{"compound": "spinel LiO4Ti2", "space_group": "No. 227", "system": "B-for-O substitution (B_O), with 12.5% boron", "method": "GGA-PBEsol", "DOS within ~0.4 eV of EF [states/eV per atom]": 0.329}